Task: estimate the r2SCAN result for NbMo₂S₂Se₄ [Cm, no. 8].
Answer: density of states within about 0.2 eV of the Fermi level 0.372 states/eV per atom

Q: What does PBEsol give for the (001) surface of Ta6Mo5Co [Immm] (20.2 Å film)?
A: The surface energy is 3.1 J/m².

Task: estimate the r2SCAN result for a (100)-oriented surface of SrAgGe₃ (strontium silver germanide) [I4mm, no. 107] (t_film = 4.5 Å).
Answer: surface energy 0.6 J/m²

Q: What does HSE06 give for a neutral oxygen interstitial defect (Oᵢ) in Mg₃Y₃Rh₂Zn intermetallic [P31m, no. 157] (vs. pure elements, 27 atoms/cell) (remark: doubtful: it includes the strain energy of another functional's geometry)?
A: The formation energy is -4.2 eV.